1. trigonal CaMn2PAs (P3m1, no. 156): MACE-MPA-0 (machine-learned potential) shear modulus (VRH average) 36.65 GPa, modulus of elasticity (Hill average) 91.81 GPa, elastic stiffness coefficient c11 95.97 GPa, elastic stiffness coefficient c12 40.54 GPa, elastic stiffness coefficient c13 36.84 GPa, elastic stiffness coefficient c33 142.4 GPa
2. GaAl2P2As (Cm): MACE-MPA-0 (machine-learned potential) shear modulus (VRH average) 41.52 GPa, modulus of elasticity (Hill average) 107.6 GPa, Poisson's ratio (Voigt–Reuss–Hill average) 0.295, Vickers hardness predicted by an empirical model 6.269 GPa, polycrystalline longitudinal sound velocity 6.541 km s⁻¹, aggregate shear-wave velocity V_S 3.525 km s⁻¹
3. Mg3AsSb (Pmm2): PET-OMat-S (machine-learned potential) shear modulus (VRH average) 21.85 GPa, modulus of elasticity (Hill average) 55.19 GPa, Poisson's ratio (Voigt–Reuss–Hill average) 0.263
4. orthorhombic CdMg2ZnO4 (cadmium magnesium zinc oxide) (Amm2, no. 38): PBEsol shear modulus (VRH average) 27.77 GPa, modulus of elasticity (Hill average) 76.92 GPa, ω_max(Γ) of the simulation cell 589.9 cm⁻¹, mixing energy relative to CdZn3O4 and CdMg3O4 in the Amm2 structure 0.225 meV atom⁻¹, Poisson's ratio (Voigt–Reuss–Hill average) 0.385, polycrystalline longitudinal sound velocity 5.763 km s⁻¹